Computed values

r2SCAN+SOC gives tetragonal CaMnPd6 in No. 123 a magnetic anisotropy constant of -0.11 MJ/m³ and a magnetic anisotropy energy of -0.090 meV per magnetic atom. r2SCAN+rVV10 predicts that Au-197 Mossbauer data on tetragonal AuBaBi in No. 109 has a quadrupole splitting (Au) of 4.11 mm/s, a field gradient Vzz (Au) of 38.8 ×10²¹ V/m² and a field gradient's asymmetry (Au) of 0.00. DFT-r2SCAN predicts that tetragonal IrLaPdSn2 in No. 129 has a quadrupole coupling size (Ir) of 4.79 MHz and a highest NQR line (Ir) of 2.40 MHz. DFT-r2SCAN predicts that trigonal AsAuLa in No. 156 has a quadrupole coupling size (Au) of 70.9 MHz and a highest NQR line (Au) of 35.4 MHz. r2SCAN+rVV10 gives monoclinic AgBr4HgIn in No. 12 a field gradient's asymmetry (Ag) of 0.57, a field gradient Vzz (Hg) of -11.7 ×10²¹ V/m², a field gradient's asymmetry (Hg) of 0.46, a quadrupole coupling size (Hg) of 109 MHz and a highest NQR line (Hg) of 56.5 MHz. r2SCAN+SOC predicts that rhombohedral Cl6KRu in No. 148 has an orbital moments (spins along c, Ru) of 0.022 μB, an orbital moments (spins along c, Cl) of 0.007 μB, an orbital moments (spins along a, Ru) of 0.018 μB and an orbital moments (spins along a, Cl) of 0.006 μB. r2SCAN+rVV10 predicts that CaYRh in I4mm has a field gradient Vzz (Rh) of 2.52 ×10²¹ V/m². DFT-r2SCAN gives tetragonal AuNa3O3 in No. 136 a field gradient Vzz (Au) of 21.7 ×10²¹ V/m², a field gradient's asymmetry (Au) of 0.29, a quadrupole coupling size (Au) of 287 MHz and a highest NQR line (Au) of 146 MHz. DFT-r2SCAN predicts that tetragonal AuF in No. 141 has a field gradient Vzz (Au) of -9.19 ×10²¹ V/m², a field gradient's asymmetry (Au) of 0.84, a quadrupole coupling size (Au) of 122 MHz and a highest NQR line (Au) of 67.6 MHz. r2SCAN+rVV10 with HSE06 band edges predicts that TlErS2(0001) (R-3m) deposited on Bi2In4S9(101) (P21/m) (remark: 4f levels left out; this method missed its lab check) has a conduction offset (film less substrate) of 0.88 eV. r2SCAN+SOC predicts that trigonal MoS2Se4W2 in No. 156 has a valence spin splitting of 480 meV. DFT-r2SCAN gives Ir-193 Mossbauer data on orthorhombic IrNb14Ta in No. 65 a quadrupole splitting (Ir) of 0.48 mm/s, a field gradient Vzz (Ir) of 2.90 ×10²¹ V/m² and a field gradient's asymmetry (Ir) of 0.62. r2SCAN+SOC predicts that hexagonal MnN3Sr3 in No. 176 has a magnetic anisotropy constant of 0.12 MJ/m³ and a magnetic anisotropy energy of 0.10 meV per magnetic atom. r2SCAN+rVV10 gives Cmcm Pd3S(110) on C2/m CuNbO3(110) (remark: this method failed a lab check: work of separation) a work of separation of 0.89 J/m². r2SCAN+SOC gives monoclinic Ir2Ni3Rh3 in No. 12 a magnetic anisotropy constant of 0.89 MJ/m³, a magnetic anisotropy energy of 0.14 meV per magnetic atom, a magnetic anisotropy field of 5.4 T, a magnetic hardness parameter of 2.54 and a bound on the energy product of 35 kJ/m³. r2SCAN+rVV10 gives Au-197 Mossbauer data on orthorhombic AuBa2S in No. 59 a quadrupole splitting (Au) of 1.23 mm/s, a field gradient Vzz (Au) of 11.1 ×10²¹ V/m² and a field gradient's asymmetry (Au) of 0.51. r2SCAN with HSE06 band edges gives a Nb-for-Ti substitution in orthorhombic O20Sn7Ti3 in No. 65 (4l Wyckoff site, x = 0, y = 0.5, z = 0.3, chemical potential limit most favouring the defect) (remark: further charges may be stable) a formation energy with Fermi level at valence band top (charge +1) of -2.73 eV and a formation energy with Fermi level at valence band top (charge 0) of 0.30 eV. HSE06+SOC gives rhombohedral K4P2Zn in No. 166 a undoped Seebeck coefficient (a, 900 K) of -792 μV/K and a undoped Seebeck coefficient (c, 900 K) of -920 μV/K. DFT-r2SCAN gives Ba2PtIn6 in P-3m1 a field gradient Vzz (Pt) of -1.25 ×10²¹ V/m² and a field gradient's asymmetry (Pt) of 0.00. DFT-r2SCAN predicts that tetragonal AuGaTi2 in No. 123 has a quadrupole coupling size (Au) of 232 MHz and a highest NQR line (Au) of 116 MHz. r2SCAN+rVV10 gives orthorhombic Al4InSb5 in No. 44 a rms displacement at 298 K (In, a) of 0.121 Å, a rms displacement at 298 K (In, b) of 0.114 Å, a rms displacement at 298 K (In, c) of 0.118 Å, a rms displacement at 298 K (Al, a) of 0.109 Å, a rms displacement at 298 K (Al, b) of 0.106 Å and a rms displacement at 298 K (Al, c) of 0.109 Å. DFT-r2SCAN predicts that Gd(SO4)Cl in P21/c (at 300 K) has a lattice thermal conductivity (a) of 1.1 W/(m K) and a lattice thermal conductivity (b) of 1.4 W/(m K). HSE06+SOC predicts that Ba3Al2P4 in Pnma has a undoped Seebeck coefficient (b, 900 K) of -356 μV/K. r2SCAN+rVV10 predicts that Os-189 Mossbauer data on monoclinic Cl4OOsTl in No. 12 has a quadrupole coupling (Os) of -26.17 mm/s, a field gradient Vzz (Os) of -36.7 ×10²¹ V/m² and a field gradient's asymmetry (Os) of 0.13.